Simulation summary

According to TASK on r2SCAN geometries, 4H-SiC (space group P6₃mc) with 0.781% of the C atoms replaced by In (3.8×10²⁰ cm⁻³) (dopants: neutral and periodic, site: hexagonal, neighbors: 4 Si, lattice: undoped r2SCAN, site symmetry: 3m, SOC: off) (remark: not checked against measurements; another form is close in energy, and other methods may prefer it) has a calculated mean energy of the lowest minority-spin In p level in the gap (above the valence band edge) of 1.24 eV, a calculated bottom of the lowest minority-spin In p level in the gap (above the valence band edge) of 1.21 eV, a calculated top of the lowest minority-spin In p level in the gap (above the valence band edge) of 1.26 eV, a filling of the lowest minority-spin In p level in the gap of 100 % and a share on In of the lowest minority-spin In p level in the gap of 31 %.